{"compound": "monoclinic Cs12Ag2S5", "space_group": "C2/m, No. 12", "method": "DFT (PBE)", "net magnetic moment [μB/atom]": 0.00}
{"compound": "cubic ScOs4B4", "space_group": "F-43m, No. 216", "system": "spin-paired calculation", "method": "DFT (PBE)", "computed band gap [eV]": 0.00}